Formula, Symmetry, Method, Formation energy [eV per atom]
LaWN3, "P2_1/m, no. 11", PBEsol, -1.1
SrGa2Si2, P-3m1, AM05, -0.2
Sn3Pb2Si3, P3m1, WC, 0.3
InAl4PAs4, "Cm, no. 8", PET-OMAD-S (machine-learned potential), -0.4